Calculated properties

With Boltzmann transport with scattering in proportion to the density of states (r2SCAN's bands fitted to HSE06's, with spin-orbit coupling), we obtain for tetragonal Cs2CaH4 (space group I4/mmm) (temperature: 600, bands: hse06, doping: 20) a Seebeck coefficient α with DOS-proportional scattering at an n-type carrier density of 10²⁰ cm⁻³ and 600 K of -238 uV/K and a thermoelectric power for 10²⁰ holes/cm³ at 600 K in the DOS scattering model of 282 uV/K.
Calculations on orthorhombic NaCdSb (space group Pnma) (temperature: 600, doping: 20) with scattering in proportion to the density of states in r2SCAN with spin-orbit coupling yield a Seebeck coefficient α with DOS-proportional scattering at an n-type carrier density of 10²⁰ cm⁻³ and 600 K of -40 uV/K and a thermoelectric power for 10²⁰ holes/cm³ at 600 K in the DOS scattering model of 101 uV/K.
With scattering in proportion to the density of states in r2SCAN with spin-orbit coupling, we obtain for trigonal SrMg3Sb2H2 (space group P-3m1) (temperature: 600, doping: 20) a Seebeck coefficient α with DOS-proportional scattering at an n-type carrier density of 10²⁰ cm⁻³ and 600 K of -80 uV/K and a thermoelectric power for 10²⁰ holes/cm³ at 600 K in the DOS scattering model of 104 uV/K.
Calculations on ZrCl4 (space group Cmmm) (temperature: 600, bands: hse06, doping: 20) with Boltzmann transport with scattering in proportion to the density of states (r2SCAN's bands fitted to HSE06's, with spin-orbit coupling) yield a Seebeck coefficient α with DOS-proportional scattering at an n-type carrier density of 10²⁰ cm⁻³ and 600 K of -328 uV/K and a thermoelectric power for 10²⁰ holes/cm³ at 600 K in the DOS scattering model of 334 uV/K.
With scattering in proportion to the density of states in r2SCAN with spin-orbit coupling, we obtain for alpha-GaGeTe (temperature: 600, doping: 20) a Seebeck coefficient α with DOS-proportional scattering at an n-type carrier density of 10²⁰ cm⁻³ and 600 K of -143 uV/K and a thermoelectric power for 10²⁰ holes/cm³ at 600 K in the DOS scattering model of 44 uV/K.
Calculations on hexagonal PbTe (space group P63/mmc) (temperature: 600, bands: hse06, doping: 20) with Boltzmann transport with scattering in proportion to the density of states (r2SCAN's bands fitted to HSE06's, with spin-orbit coupling) yield a Seebeck coefficient α with DOS-proportional scattering at an n-type carrier density of 10²⁰ cm⁻³ and 600 K of 16 uV/K and a thermoelectric power for 10²⁰ holes/cm³ at 600 K in the DOS scattering model of -69 uV/K.
With Boltzmann transport with scattering in proportion to the density of states (r2SCAN's bands fitted to HSE06's, with spin-orbit coupling), we obtain for tetragonal LiH (space group P42/mnm) (temperature: 600, bands: hse06, doping: 20) a Seebeck coefficient α with DOS-proportional scattering at an n-type carrier density of 10²⁰ cm⁻³ and 600 K of -87 uV/K and a thermoelectric power for 10²⁰ holes/cm³ at 600 K in the DOS scattering model of 236 uV/K.
Calculations on SnSeS (space group P21/m) (temperature: 600, doping: 20) with scattering in proportion to the density of states in r2SCAN with spin-orbit coupling yield a Seebeck coefficient α with DOS-proportional scattering at an n-type carrier density of 10²⁰ cm⁻³ and 600 K of -190 uV/K and a thermoelectric power for 10²⁰ holes/cm³ at 600 K in the DOS scattering model of 139 uV/K.
With scattering in proportion to the density of states in r2SCAN with spin-orbit coupling, we obtain for rhombohedral ZnUO4 (space group R-3m) (temperature: 600, doping: 20) a Seebeck coefficient α with DOS-proportional scattering at an n-type carrier density of 10²⁰ cm⁻³ and 600 K of -525 uV/K and a thermoelectric power for 10²⁰ holes/cm³ at 600 K in the DOS scattering model of 494 uV/K.
With scattering in proportion to the density of states in r2SCAN with spin-orbit coupling, we obtain for tetragonal SmH3 (space group I4/mmm) (temperature: 600, doping: 20) a Seebeck coefficient α with DOS-proportional scattering at an n-type carrier density of 10²⁰ cm⁻³ and 600 K of -128 uV/K and a thermoelectric power for 10²⁰ holes/cm³ at 600 K in the DOS scattering model of 138 uV/K.
Calculations on rhombohedral Y2SiCl2 (space group R-3m) (temperature: 600, doping: 20) with scattering in proportion to the density of states in r2SCAN with spin-orbit coupling yield a Seebeck coefficient α with DOS-proportional scattering at an n-type carrier density of 10²⁰ cm⁻³ and 600 K of -219 uV/K and a thermoelectric power for 10²⁰ holes/cm³ at 600 K in the DOS scattering model of 224 uV/K.
Calculations on rhombohedral As2TeSe2 (space group R-3m) (temperature: 600, doping: 20) with scattering in proportion to the density of states in r2SCAN with spin-orbit coupling yield a Seebeck coefficient α with DOS-proportional scattering at an n-type carrier density of 10²⁰ cm⁻³ and 600 K of -29 uV/K and a thermoelectric power for 10²⁰ holes/cm³ at 600 K in the DOS scattering model of 80 uV/K.